First-principles data

Boltzmann equation in PET-MAD, on a structure that the potential relaxed and DFT didn't run on TlBaI3 (space group Pnma), temperature: 250 finished: wave-like tunneling fraction of κ_L at 250 K from the Boltzmann transport equation with a machine learning potential = 38 %, relative contribution of four-phonon processes to the scattering of heat-carrying modes at 250 K, from the Boltzmann transport equation with a machine-learned potential = 15 %, phonon mean-free-path at a normalised accumulated thermal conductivity of 0.5 at 250 K (Peierls–Boltzmann equation, ML interatomic potential) = 7.8 nm